[PBEsol] rutile-structured TiO2 with V-for-Ti substitutions and Ti vacancies (4 and 1, respectively, per 12 f.u.), lowest-energy arrangement identified, unstressed, P1, a ≤ b in the ideal rutile setting, single-domain constant-strain response at 0 K (remark: the same calculation in r2SCAN+rVV10 missed its lab check; the cell is polar, so this may be a frozen ferroelectric's response; undoped rutile TiO2 comes out much too soft): dielectric constant along c between fields of ±1 MV/cm = 141, electric polarisation induced by a 1 MV/cm field in the less polarisable sense of the c axis = 11.69 μC/cm2, stored energy density at 1 MV/cm along c (stiffer field polarity) = 5.78 J/cm³, field-induced polarization at 1 MV/cm along c (softer field polarity) = 13.14 μC/cm2, dielectric energy storage density at 1 MV/cm along the more polarizable of the +c and −c directions = 6.66 J/cm³
[LDA] LaLuO3 perovskite, epitaxial (110) film at 0% misfit strain, P-1 symmetry, apc ≤ bpc, single-domain state at 0 K, strain held fixed (remark: not checked against measurements): out-of-plane εr between E = −1 and +1 MV/cm = 31.6, change in out-of-plane polarization from 0 to 1 MV/cm = 2.71 μC/cm2, out-of-plane Wst at 1 MV/cm = 1.36 J/cm³
[r2SCAN+rVV10 with PBEsol's Born charges and ε∞] (Li_Mg)_2(F_O)_2 in rock-salt MgO, 16-f.u. cell, lowest arrangement found, stress-free, space group Fmmm, pseudocubic axes a ≤ b ≤ c, single domain at 0 K and fixed strain (remark: not checked against measurements; r2SCAN+rVV10 misses the rise in permittivity seen in real (Be,Mg)O films): large-signal εr (E ∥ a, ±1 MV/cm) = 9.52, dielectric polarisation induced along a by a 1 MV cm⁻¹ field = 0.75 μC/cm2, capacitive energy density at an a-axis electric field of 1 MV/cm = 0.38 J/cm³
[r2SCAN+rVV10 with PBEsol's Born charges and ε∞] perovskite BaTiO3 with 2 Ca for Ba and 2 Zr for Ti in 8 formula units, one quasi-random cell, stress-free, space group Cm, pseudocubic axes a ≤ b ≤ c, single domain at 0 K and fixed strain (remark: this method missed its lab check; the field probably drives it into or near another form; the cell is polar, so this may be a frozen ferroelectric's response; its symmetry isn't settled): differential permittivity along b averaged over fields from −1 to +1 MV/cm = 148, induced polarization along b at 1 MV/cm (stiffer sense) = 4.53 μC/cm2, volumetric capacitive energy density at 1 MV cm⁻¹ along b, for the field sign giving the smaller induced polarization = 2.18 J/cm³, induced polarisation along the b axis at 1 MV/cm (softer polarity) = 21.49 μC/cm2, stored energy density at 1 MV/cm along the b axis for the softer field polarity = 12.97 J/cm³
[PBEsol] perovskite KTaO3, stress-free, space group Pm-3m, pseudocubic axes a ≤ b ≤ c, single domain at 0 K and fixed strain (remark: the same calculation in r2SCAN+rVV10 missed its lab check; the soft mode is very sensitive to the pseudopotentials): differential permittivity along b averaged over fields from −1 to +1 MV/cm = 152, field-induced polarization along b at 1 MV/cm = 13.36 μC/cm2, ESD at 1 MV/cm along b = 4.97 J/cm³
[r2SCAN+rVV10 with PBEsol's Born charges and ε∞] periodic (101) heterostructure of rutile-structured TiO2 and SnO2, 3 and 1 cation planes in turn, stress-free, space group Pc, the ideal rutile cell's axes, single domain at 0 K and fixed strain (remark: this method missed its lab check; the rutile cell can't hold a distortion that may lower it; functionals disagree on whether it's polar; undoped rutile TiO2 comes out much too soft): relative permittivity perpendicular to the layers, evaluated between ±1 MV/cm = 43.5, P_ind at 1 MV/cm along the stacking direction, stiffer sense = 3.67 μC/cm2, stored energy density at 1 MV/cm, cross-plane, in the stiffer sense = 1.82 J/cm³, polarization change ΔP from a field of 1 MV/cm perpendicular to the layers, in the softer sense = 3.85 μC/cm2, dielectric energy density at 1 MV/cm normal to the layers, softer field direction = 1.83 J/cm³
[LDA] GdScO3 perovskite, (111) film at 0% biaxial strain, space group Pnma, pseudocubic axes a ≤ b ≤ c, single domain at 0 K and fixed strain (remark: not checked against measurements; functionals give different space groups): out-of-plane εr between E = −1 and +1 MV/cm = 24.9, change in out-of-plane polarization from 0 to 1 MV/cm = 2.12 μC/cm2, out-of-plane Wst at 1 MV/cm = 1.06 J/cm³
[r2SCAN+rVV10 with PBEsol's Born charges and ε∞] 8-formula-unit perovskite BaTiO3 supercell with 4 K for Ba and 4 Nb for Ti, one SQS, relaxed to zero stress, SG Cc, axes pseudocubic with a ≤ b ≤ c, single-domain state at 0 K, constant-strain (remark: this method missed its lab check; the cell is polar, so this may be a frozen ferroelectric's response): dielectric constant along c between fields of ±1 MV/cm = 110, electric polarisation induced by a 1 MV/cm field in the less polarisable sense of the c axis = 9.09 μC/cm2, stored energy density at 1 MV/cm along c (stiffer field polarity) = 3.80 J/cm³, field-induced polarization at 1 MV/cm along c (softer field polarity) = 10.16 μC/cm2, dielectric energy storage density at 1 MV/cm along the more polarizable of the +c and −c directions = 3.63 J/cm³
[LDA] BaZrO3 perovskite, T = 0 K, single domain, constant-strain conditions, stress-free I4/mcm geometry, pseudo-cubic c ≥ b ≥ a (remark: not checked against measurements): differential permittivity along b averaged over fields from −1 to +1 MV/cm = 47.7, field-induced polarization along b at 1 MV/cm = 4.13 μC/cm2, ESD at 1 MV/cm along b = 2.06 J/cm³
[r2SCAN+rVV10 with PBEsol's Born charges and ε∞] (001)-oriented anatase TiO2/SnO2 superlattice, 2/1 superlattice, fully relaxed, space group I41/amd, ideal anatase axes with a ≤ b, single domain, 0 K, clamped strain (remark: this method missed its lab check): relative permittivity perpendicular to the layers, evaluated between ±1 MV/cm = 16.4, out-of-plane polarisation induced by a field of 1 MV/cm = 1.36 μC/cm2, out-of-plane ESD at 1 MV/cm = 0.68 J/cm³
[PBEsol] Ba-alloyed SrTiO3 perovskite with 4 Ba on the Sr sublattice per 8 formula units, one quasi-random cell, (111) film at 0% biaxial strain, space group Cc, pseudocubic axes a ≤ b ≤ c, single domain at 0 K and fixed strain (remark: the same calculation in r2SCAN+rVV10 missed its lab check; for one orientation of the dopants; seems to include a switch that may be irreversible; the cell is polar, so this may be a frozen ferroelectric's response; omits the quantum motion that keeps real SrTiO3 non-polar): out-of-plane εr between E = −1 and +1 MV/cm = 403, induced out-of-plane polarisation at a field of 1 MV/cm, in the stiffer sense = 24.92 μC/cm2, ESD (1 MV/cm, field normal to film, stiffer sense) = 3.71 J/cm³
[r2SCAN+rVV10 with PBEsol's Born charges and ε∞] anatase TiO2:B,H (1 B replacing Ti, 1 interstitial H, 16-formula-unit cell), most stable configuration found, cell and ions fully relaxed, P1 symmetry, ideal anatase axes (a ≤ b), single-domain response at fixed strain, T = 0 K (remark: this method missed its lab check): large-signal εr (E ∥ a, ±1 MV/cm) = 53.0, P(1 MV/cm) − P(0) along a in the stiffer sense = 4.55 μC/cm2, energy storage density at 1 MV/cm along the a axis, in the stiffer sense = 2.26 J/cm³, induced dipole moment per unit volume along a at 1 MV/cm (softer bias polarity) = 4.65 μC/cm2, stored energy density at 1 MV/cm along a (softer field polarity) = 2.33 J/cm³
[PBEsol] rutile TiO2 with 1 Dy for Ti and 1 interstitial H in 16 formula units, lowest arrangement found, stress-free, space group P1, the ideal rutile cell's axes a ≤ b, single domain at 0 K and fixed strain (remark: the same calculation in r2SCAN+rVV10 missed its lab check; the rutile cell can't hold a distortion that may lower it; seems to include a switch that may be irreversible; the cell is polar, so this may be a frozen ferroelectric's response; undoped rutile TiO2 comes out much too soft): dielectric constant along c between fields of ±1 MV/cm = 336, electric polarisation induced by a 1 MV/cm field in the less polarisable sense of the c axis = 17.38 μC/cm2, stored energy density at 1 MV/cm along c (stiffer field polarity) = 7.47 J/cm³, field-induced polarization at 1 MV/cm along c (softer field polarity) = 41.98 μC/cm2, dielectric energy storage density at 1 MV/cm along the more polarizable of the +c and −c directions = 15.81 J/cm³
[PBEsol] rutile TiO2 with 3 B substituting for Ti and 1 B interstitial per 16 formula units, lowest-energy arrangement identified, unstressed, P1, a ≤ b in the ideal rutile setting, single-domain constant-strain response at 0 K (remark: the same calculation in r2SCAN+rVV10 missed its lab check; the rutile cell can't hold a distortion that may lower it; the cell is polar, so this may be a frozen ferroelectric's response; undoped rutile TiO2 comes out much too soft): differential permittivity along b averaged over fields from −1 to +1 MV/cm = 73.4, induced polarization along b at 1 MV/cm (stiffer sense) = 6.39 μC/cm2, volumetric capacitive energy density at 1 MV cm⁻¹ along b, for the field sign giving the smaller induced polarization = 2.91 J/cm³, induced polarisation along the b axis at 1 MV/cm (softer polarity) = 6.43 μC/cm2, stored energy density at 1 MV/cm along the b axis for the softer field polarity = 3.01 J/cm³
[PBEsol] anatase TiO2 with 2 La for Ti and 1 W for Ti in 8 formula units, lowest arrangement found, stress-free, space group P1, the ideal anatase cell's axes a ≤ b, single domain at 0 K and fixed strain (remark: the same calculation in r2SCAN+rVV10 missed its lab check; the anatase cell is probably only metastable; the anatase cell is partly reconstructed): large-signal εr (E ∥ a, ±1 MV/cm) = 25.7, P(1 MV/cm) − P(0) along a in the stiffer sense = 2.19 μC/cm2, energy storage density at 1 MV/cm along the a axis, in the stiffer sense = 1.09 J/cm³, induced dipole moment per unit volume along a at 1 MV/cm (softer bias polarity) = 2.20 μC/cm2, stored energy density at 1 MV/cm along a (softer field polarity) = 1.10 J/cm³
[LDA] Ruddlesden-Popper-type Ca5Sn4O13, clamped (fixed-strain) response of stress-free Cmc2_1, a ≤ b on the ideal Ruddlesden-Popper axes, one domain, 0 K (remark: not checked against measurements): dielectric constant along c between fields of ±1 MV/cm = 17.5, field-induced polarization at 1 MV/cm along the c axis = 1.46 μC/cm2, ESD at 1 MV/cm along c = 0.73 J/cm³